DFT results

monoclinic O₂Zr [P2₁/c], complex formed by an Y substitutional on Zr and an interstitial H atom, charge +1, spin 1/2, about C1 symmetry, nucleus: Zr with 7 O at 2.08 to 2.19 Å, 2.08 Å from the atom with the most spin; DD-PBE0 on HSE06 geometries (remark: a lower, rearranged state exists); quadrupole coupling eQVzz/h of ⁹¹Zr: -32.6 MHz; net spin on the atom (in its Voronoi cell): -0.020 electrons